With r2SCAN+rVV10, we obtain for Si3Ge(112) [P-4m2] [diamond structure (110)] deposited on Sr2NBr(10-14) [R-3m] a work of separation W_sep of 1.62 J m⁻², a shortest film–substrate distance of 1.66 angstrom and an interface dipole of 2.31 eV.